First-principles data

With MACE-MPA-0 (machine-learned potential), we obtain for AgCuY2Sr2SeSTe4 (Amm2, No. 38) (superlattice, 1/1 stacking) an atomic volume of 28.1 Å3/atom.
With PBEsol, we obtain for intermetallic RhCo4 (I4/m, No. 87) a net magnetization of 1.49 μB per atom.
Calculations on the hafnium zirconium titanium nitride HfZrTiN (Cm, No. 8) (superlattice, 1/1 stacking) with BEEF-vdW yield a calculated band gap Eg of 0.00 eV.
Calculations on a freestanding sheet of SnMgSi2O6 with MACE-MPA-0+D3(BJ) (machine-learned potential) yield a formation energy from the elements of -2.48 eV atom⁻¹.
Calculations on Cu2Rb2SSe (Amm2, No. 38) with HSE06 yield a formation energy from the elements of -0.86 eV atom⁻¹.
Calculations on K2TaNbO6 (R3m) (2 + 2 superlattice) with HSE06 yield a D_calc of 5.807 g cm⁻³, a mean distance to the closest neighbouring atom of 2.076 Å, a lattice parameter a of 5.653 Å, a lattice parameter c of 27.77 Å, an average distance from Nb to its 6 nearest neighbors of 2.004 Å and an average distance from Ta to its 6 nearest neighbors of 2.005 Å.
Calculations on Nb5V5Cr2 (Pmmm) (1 + 1 superlattice) with r2SCAN yield an average distance from Nb to its 8 nearest neighbors of 2.708 Å.
With PBEsol, we obtain for Al2Rb2AsP (P2/c, No. 13) (superlattice, 2/2 stacking) a direction-averaged hole mass mh (harmonic mean) of 0.442 m₀.
With r2SCAN, we obtain for the manganese palladium silicide MnPd2Si (Cmcm, No. 63) an electronic DOS in a window of about ±0.4 eV centered on the Fermi energy of 0.303 states/eV per atom, a spin polarisation in the vicinity of the Fermi level of -8.31 % and a maximum local spin moment of 4.038 μ_B.
Calculations on Ni2CoFeZr2Hf2 (Amm2, No. 38) (superlattice, 1/1 stacking) with rMS-RPBEl yield an electronic DOS in a window of about ±0.4 eV centered on the Fermi energy of 0.811 states/eV per atom.
With PBEsol, we obtain for Ce3CaSe2S2 (Cmmm, No. 65) (superlattice, 1/1 stacking) a D_calc of 5.964 g cm⁻³, a mean distance to the closest neighbouring atom of 2.850 Å, a lattice parameter a of 8.173 Å, a lattice constant b of 11.45 Å, a lattice parameter c of 4.059 Å and an average distance from Se to its 6 nearest neighbors of 2.875 Å.
Calculations on the lithium scandium sulfide LiScS2 (P3m1, No. 156) with revM11 yield a lowest photon energy hν with α ≥ 10 μm⁻¹ of 8.754 eV, an optical reflectance for 589 nm light of 10.67 %, an index of refraction at 589 nm of 1.970, a k (589 nm) of 0.000, an index of refraction at 193 nm of 2.236 and a k (193 nm) of 0.000.
With LDA, we obtain for the cadmium zinc bismuth antimonide CdZn2BiSb (P-3m1, No. 164) (superlattice, 2/2 stacking) an electronic DOS in a window of about ±0.4 eV centered on the Fermi energy of 0.319 states/eV per atom.
With TPSS, we obtain for MgSiSb2 (I-42d, No. 122) (remark: doubtful: it includes the strain energy of another functional's geometry) a formation energy from the elements of -0.04 eV atom⁻¹.
Calculations on LaTaFeSn2 (Cmme) (1 + 1 superlattice) with PBEsol yield a net magnetization of 0.48 μB per atom.
Calculations on Ta3Ag (P4/mmm) with HSE06 (remark: doubtful: it includes the strain energy of another functional's geometry) yield a formation energy from the elements of 0.23 eV atom⁻¹.
Calculations on the lanthanum yttrium aluminum oxide LaYAl2O6 (P4/mmm, No. 123) (superlattice, 1/1 stacking) with LDA yield an atomic volume of 10.1 Å3/atom.
With SevenNet-0 (machine-learned potential), we obtain for intermetallic Co4NiPt (P21/m, No. 11) (superlattice, 4/4 stacking) a bulk elastic modulus of 206 GPa.
Calculations on PtIrCaSiGe (Pmm2, No. 25) (superlattice, 1/1 stacking) with r2SCAN+SOC yield a calculated band gap Eg of 0.00 eV.
With OFR2, we obtain for AgCuTh2As2O2 (P-4m2, No. 115) an optical reflectance for 589 nm light of 46.67 %, an index of refraction at 589 nm of 4.684, a k (589 nm) of 1.681, an index of refraction at 193 nm of 2.176 and a k (193 nm) of 1.715.
With PBEsol, we obtain for Ca2GeSiN4 (I-4, No. 82) an effective mass of electrons of 0.35 m₀.
Calculations on the silver boride Ag2B (P63/mmc, No. 194) with PBEsol yield an atomic volume of 13.7 Å3/atom.
Calculations on the niobium cobalt germanide Nb2Co3Ge (P63/mmc, No. 194) with WC (remark: doubtful: it includes the strain energy of another functional's geometry) yield a formation energy from the elements of -0.34 eV atom⁻¹.
Calculations on the barium lead phosphide Ba4PbP (P4/mmm, No. 123) with PET-OMat-S (machine-learned potential) yield a G_Hill of 7.53 GPa, a Hill-averaged Young's modulus of 20.22 GPa, a C11 of 30.66 GPa, a C12 of 21.80 GPa, a C13 of 10.49 GPa and a C33 of 45.38 GPa.
Calculations on the gadolinium dysprosium hydride GdDyH6 (P-6m2, No. 187) (superlattice, 1/1 stacking) with MACE-MPA-0 (machine-learned potential) yield a bulk elastic modulus of 90 GPa.
With LDA, we obtain for a sheet of In2O a work function of 4.40 eV.
With r2SCAN, we obtain for intermetallic Ir3PtNi2 (P3m1, No. 156) a net magnetization of 0.36 μB per atom.
With MACE-MPA-0 (machine-learned potential), we obtain for intermetallic Ti8CoIr (P21/m, No. 11) (superlattice, 2/2 stacking) a G_Hill of 44.57 GPa, a Hill-averaged Young's modulus of 121.0 GPa, a Voigt-Reuss-Hill Poisson ratio ν_VRH of 0.357, an isotropic aggregate VP of 5.461 km s⁻¹, an isotropic aggregate VS of 2.575 km s⁻¹ and a Debye temperature from elastic constants of 344.8 K.
With MACE-MPA-0 (machine-learned potential), we obtain for the tantalum iron phosphide Ta4FeP (P4/mcc, No. 124) a formation energy from the elements of -0.43 eV atom⁻¹.
Calculations on SrCaIr2 (Pmc21) with mBEEF yield an electronic DOS in a window of about ±0.4 eV centered on the Fermi energy of 0.548 states/eV per atom.
Calculations on a sheet of SnAsSe3 (two layers, turned 180°, Se over Se) with r2SCAN+D3(BJ) yield a work function of 5.15 eV.
With MACE-MPA-0 (machine-learned potential), we obtain for Ru6Co4CuNi (P3m1) (1 + 1 superlattice) a G_Hill of 115.7 GPa, a Hill-averaged Young's modulus of 296.9 GPa, a C11 of 425.1 GPa, a C12 of 161.2 GPa, a C13 of 122.6 GPa and a C33 of 394.4 GPa.